First-principles data

O vacancy with extra NH, near the a-HfO2/a-In2O3 interface, z = 2.0 Å into amorphous HfO2, with z = 0 at interface 1 by HSE06 (remark: one site in one model; the passivant doesn't stay bonded at the defect) => net spin moment, q = +4 2 Bohr magnetons, maximum on-site spin moment from Hirshfeld partitioning, on N, charge state +4 1.05 Bohr magnetons